DFT results

clean (111) surface of platinum, one impact of a neutral 6.8 eV Xe atom, target at 0 K, bombarded at 45° to the normal, line of incidence 1.09 and 1.00 Å from two Pt atoms in the top surface plane by r2SCAN molecular dynamics (remark: not checked against measurements; one trajectory, not a mean) => kinetic energy Ek of Xe after scattering from the surface 3.59 eV, percentage of initial kinetic energy retained by the reflected xenon 52.8 %, angle of emergence of the backscattered Xe from the normal 55 °, scattering angle θ of reflected xenon (from the direction of incidence) 82 °